1. AlV2O4 in P4122, No. 91: r2SCAN+U (remark: not an altermagnet) current spin polarization along the optimal direction 0.00 %, maximum altermagnetic splitting ΔE_max 0.00 eV, average altermagnetic (AM) splitting of opposite-spin bands 0.000 eV